{"formula": "CoN", "sg": "F-43m", "xc": "LDA", "mean atomic volume [Å³/atom]": 9}
{"formula": "Mg₂CuGaSe₄", "sg": "#121", "case": "+1.6% uniaxial strain parallel to [110]", "xc": "rSCAN", "calculated minimum direct band gap [eV]": 1.369}
{"formula": "V₂Ir₃Sn", "sg": "#123", "xc": "r2SCAN+SOC", "mean atomic volume [Å³/atom]": 15}
{"formula": "Pb₂AlTaO₆", "sg": "#148", "xc": "HSE06", "mean atomic volume [Å³/atom]": 12}
{"formula": "FePt₂Ni", "sg": "#123", "case": "(001)-plane biaxial strain: +1%", "xc": "LDA", "average DOS within approximately ±0.2 eV of the Fermi level [states/eV per atom]": 1.062, "mean Fermi speed [10⁵ m/s]": 2.857, "spin polarization near EF [%]": -53.83, "maximum spin magnetic moment on a single atom [Bohr magnetons]": 2.958, "total energy per atom referenced to zero strain [meV/atom]": 2.513, "avg. in-plane stress (+ = tension) [GPa]": 3.192}
{"formula": "InGaNBi", "sg": "#6", "xc": "PBEsol+D3(BJ)", "average DOS within approximately ±0.2 eV of the Fermi level [states/eV per atom]": 0.215}
{"formula": "CuNi₄Zn₅", "sg": "#123", "xc": "HSE06", "remark": "doubtful: it includes the strain energy of another functional's geometry", "formation energy per atom [eV/atom]": -0.2}
{"formula": "IrCo₂AlGa₂", "sg": "#107", "xc": "LDA", "remark": "doubtful: it includes the strain energy of another functional's geometry", "ΔH_mix relative to IrCo₂Al₃ (P4/mmm) and IrCo₂Ga₃ (P4/mmm) [meV/atom]": 1.804}